DFT results

* TiTaV2O8 [P2/m, no. 10]: GGA-PBEsol mass density 6.052 g/cm^3, mean nearest-neighbor separation 1.935 Å, unit-cell parameter a 4.617 Å, cell length b 2.954 Å, c lattice constant 9.229 Å, conventional-cell β 90.48 deg
* ordered Si0.25Ge0.75O2 [P1, no. 1]: GGA-PBEsol mass density 2.696 g/cm^3, unit-cell parameter a 5.130 Å, cell length b 7.266 Å, c lattice constant 7.366 Å, mean nearest-neighbour (NN) distance of silicon for a coordination number of 4 1.637 Å
* ordered Al0.75Ga0.25F3 [Im-3m, no. 229]: GGA-PBEsol mass density 3.157 g/cm^3, mean nearest-neighbor separation 1.813 Å, unit-cell parameter a 7.358 Å, mean nearest-neighbour (NN) distance of aluminum for a coordination number of 6 1.822 Å, mean nearest-neighbour (NN) distance of gallium for a coordination number of 6 1.892 Å
* ordered BiSbTe1.5S1.5 [Cm, no. 8]: PBE+D3(BJ) mass density 6.610 g/cm^3, mean nearest-neighbor separation 2.808 Å, unit-cell parameter a 19.80 Å, cell length b 4.137 Å, c lattice constant 7.090 Å, conventional-cell β 99.31 deg
* CsKNaScF6 [Pmmm]: GGA-PBE mass density 3.407 g/cm^3, mean nearest-neighbor separation 2.259 Å, unit-cell parameter a 4.309 Å, cell length b 6.169 Å, c lattice constant 6.489 Å, mean nearest-neighbour (NN) distance of potassium for a coordination number of 12 3.087 Å
* KAg2NbS4 [I-42m, no. 121]: GGA-PBE mass density 3.801 g/cm^3, mean nearest-neighbor separation 2.478 Å, mean nearest-neighbour (NN) distance of niobium for a coordination number of 4 2.298 Å
* HfGeTi2O8 [P3]: GGA-PBEsol mass density 2.688 g/cm^3, mean nearest-neighbor separation 1.786 Å, unit-cell parameter a 5.914 Å, c lattice constant 9.684 Å, mean nearest-neighbour (NN) distance of germanium for a coordination number of 4 1.738 Å, mean nearest-neighbour (NN) distance of hafnium for a coordination number of 4 1.924 Å
* Cd6Te3SSe2 [Cm, no. 8]: r²SCAN mass density 5.521 g/cm^3, mean nearest-neighbor separation 2.669 Å, unit-cell parameter a 16.50 Å, cell length b 4.463 Å, c lattice constant 10.58 Å, conventional-cell β 105.6 deg
* In2B2As3P [Fmm2, no. 42]: GGA-PBE mass density 5.230 g/cm^3, mean nearest-neighbor separation 2.234 Å, unit-cell parameter a 7.425 Å, cell length b 7.515 Å, c lattice constant 11.54 Å, mean nearest-neighbour (NN) distance of arsenic for a coordination number of 2 2.206 Å
* Li4Zn4As3P [P-43m]: DFT-LDA mass density 4.761 g/cm^3, mean nearest-neighbor separation 2.466 Å, unit-cell parameter a 5.750 Å, mean nearest-neighbour (NN) distance of phosphorus for a coordination number of 8 2.457 Å, mean nearest-neighbour (NN) distance of arsenic for a coordination number of 8 2.501 Å
* Sc2TaNbO8 [C2]: GGA-PBE mass density 6.032 g/cm^3, mean nearest-neighbor separation 1.943 Å, unit-cell parameter a 6.822 Å, cell length b 10.74 Å, c lattice constant 4.967 Å, conventional-cell β 131.9 deg
* ordered Y2Sc0.5In0.5N3 [Cm, no. 8]: GGA-PBE mass density 5.931 g/cm^3, mean nearest-neighbor separation 2.358 Å, unit-cell parameter a 17.61 Å, cell length b 3.409 Å, c lattice constant 5.917 Å, conventional-cell β 109.1 deg
* LuInAl2O6 [R3, no. 146]: GGA-PBEsol mass density 7.215 g/cm^3, mean nearest-neighbor separation 1.934 Å, unit-cell parameter a 5.170 Å, c lattice constant 13.12 Å, mean nearest-neighbour (NN) distance of indium for a coordination number of 6 2.208 Å
* FeNiHfTiO6 [R3, no. 146]: GGA-PBEsol mass density 6.844 g/cm^3, mean nearest-neighbor separation 1.964 Å, unit-cell parameter a 5.162 Å, c lattice constant 13.78 Å, mean nearest-neighbour (NN) distance of titanium for a coordination number of 6 1.993 Å, mean nearest-neighbour (NN) distance of hafnium for a coordination number of 6 2.079 Å
* SrCaNbTiO6 [Pmmm, no. 47]: GGA-PBEsol mass density 4.955 g/cm^3, mean nearest-neighbor separation 2.125 Å, unit-cell parameter a 3.948 Å, cell length b 5.558 Å, c lattice constant 5.566 Å, mean nearest-neighbour (NN) distance of strontium for a coordination number of 12 2.792 Å
* NaAg2Cu3Cl6 [P31m, no. 157]: GGA-PBEsol mass density 4.090 g/cm^3, mean nearest-neighbor separation 2.346 Å, unit-cell parameter a 6.647 Å, c lattice constant 6.812 Å, mean nearest-neighbour (NN) distance of silver for a coordination number of 4 2.535 Å, mean nearest-neighbour (NN) distance of sodium for a coordination number of 4 2.624 Å
* ordered Pt2Si0.75Ge0.25 [I4/mmm, no. 139]: GGA-PBEsol mass density 15.27 g/cm^3, mean nearest-neighbor separation 2.467 Å, unit-cell parameter a 5.575 Å, c lattice constant 12.02 Å, mean nearest-neighbour (NN) distance of silicon for a coordination number of 8 2.468 Å, mean nearest-neighbour (NN) distance of germanium for a coordination number of 8 2.512 Å
* Cs2AgAuO2 [Fmmm]: GGA-PBEsol mass density 6.372 g/cm^3, mean nearest-neighbor separation 2.320 Å, unit-cell parameter a 6.138 Å, cell length b 14.04 Å, c lattice constant 14.58 Å, mean nearest-neighbour (NN) distance of gold for a coordination number of 2 2.012 Å
* Lu3ScAu4Sn4 [P-43m, no. 215]: GGA-PBE mass density 10.47 g/cm^3, mean nearest-neighbor separation 2.854 Å, unit-cell parameter a 6.624 Å, mean nearest-neighbour (NN) distance of scandium for a coordination number of 4 2.824 Å, mean nearest-neighbour (NN) distance of lutetium for a coordination number of 4 2.883 Å
* ordered Zn0.5Hg0.5S0.5Te0.125Se0.375 [P3m1, no. 156]: GGA-PBE mass density 6.226 g/cm^3, mean nearest-neighbor separation 2.461 Å, unit-cell parameter a 8.365 Å, c lattice constant 6.851 Å, mean nearest-neighbour (NN) distance of selenium for a coordination number of 4 2.562 Å, mean nearest-neighbour (NN) distance of tellurium for a coordination number of 4 2.694 Å
* InBiSc2Te6 [Pm]: PBE+D3(BJ) mass density 6.457 g/cm^3, mean nearest-neighbor separation 2.898 Å, unit-cell parameter a 7.196 Å, cell length b 4.186 Å, c lattice constant 10.35 Å, conventional-cell β 103.4 deg
* Y3Sc3FeP2 [Amm2, no. 38]: r²SCAN mass density 4.533 g/cm^3, mean nearest-neighbor separation 2.764 Å, unit-cell parameter a 3.957 Å, cell length b 12.85 Å, c lattice constant 7.483 Å, mean nearest-neighbour (NN) distance of phosphorus for a coordination number of 9 2.960 Å
* MgCd2Pb3O6 [Imm2, no. 44]: r2SCAN+rVV10 mass density 7.613 g/cm^3, mean nearest-neighbor separation 2.180 Å, unit-cell parameter a 5.828 Å, cell length b 5.828 Å, c lattice constant 24.83 Å, mean nearest-neighbour (NN) distance of cadmium for a coordination number of 4 2.191 Å
* TiSiO4 [I-4m2, no. 119]: GGA-PBEsol mass density 3.849 g/cm^3, mean nearest-neighbor separation 1.799 Å, mean nearest-neighbour (NN) distance of titanium for a coordination number of 6 1.935 Å, mean nearest-neighbour (NN) distance of silicon for a coordination number of 6 1.800 Å